Computed values

LDA run on bilayer of α-In2Se3-type Ga2Se3 (fourfold side down) on α-In2Se3-type Ga2Se3 (fourfold side up) in AcBbA AcCbA stacking, sites lettered from the bottom, anions in capitals (remark: not checked against measurements) finished: energy relative to AcBbA BaAcB stacking = 61.08 meV per unit cell, interlayer spacing between the facing atomic planes = 3.853 Å
HSE06-D3(BJ) on r²SCAN+rVV10 geometries run on a bilayer of α-In2Se3-type Ga2S3 (fourfold side down) on α-In2Se3-type Ga2S3 (fourfold side up) in AcBbA CbBaC stacking, sites lettered from the bottom, anions in capitals (remark: not checked against measurements; sensitive to the layer spacing, which this method didn't relax) finished: energy relative to AcBbA BaAcB stacking = -2.63 meV per unit cell
LDA run on bilayer of α-In2Se3 (fourfold side down) on α-In2Se3 (fourfold side up) midway between AcBbA BaAcB and AcBbA CbBaC stacking, sites lettered from the bottom, anions in capitals (remark: not checked against measurements) finished: energy relative to AcBbA BaAcB stacking = 17.17 meV per unit cell, interlayer spacing between the facing atomic planes = 3.049 Å
r²SCAN+rVV10 run on bilayer of α-In2Se3-type In2S3 (fourfold side down) on α-In2Se3-type In2S3 (fourfold side up) midway between AcBbA BaAcB and AcBbA CbBaC stacking, sites lettered from the bottom, anions in capitals (remark: not checked against measurements; a layer's own planes slip at some shifts, so it may keep its form only by symmetry) finished: energy relative to AcBbA BaAcB stacking = 22.22 meV per unit cell, interlayer spacing between the facing atomic planes = 3.169 Å